Calculated properties

LiGe3AsTe5 (Cm) by optB86b-vdW -> volume 26.4 Å³ per atom
Dy2Ir2Be (C2/c) by r2SCAN -> density 12.74 g/cm³, energy above competing phases 3 meV/atom, states at Fermi level 0.39 per eV per atom
Sm3TmO6 (R-3) by HSE06 (remark: 4f levels left out) -> computed band gap 5.66 eV
Nd2TcN3 (Immm) by r2SCAN -> volume 14.7 Å³ per atom
Ag2SiS3 (P21/c), (001)-oriented surface by r²SCAN+rVV10 -> semilocal electron affinity 3.85 eV, semilocal ionisation energy 5.67 eV
Zn3BeTe4 (I-42m) by DD-r²SCANH with spin-orbit coupling -> excess of the least direct gap over the band gap by DD-r2SCANH 0.08 eV
Pd3B (Pnma) by r2SCAN -> density 10.78 g/cm³, energy above competing phases -8 meV/atom, cohesive energy 4.89 eV/atom, states at Fermi level 0.36 per eV per atom [observed: density 10.925 g/cm³ (X-ray)]
Sc2Co3Ge5 (Cmc21), dilute Y impurity by r2SCAN -> heat of solution of Y -2.04 eV, heat of solution of Y at saturation 0.49 eV, change of volume by one atom of Y 5.8 Å³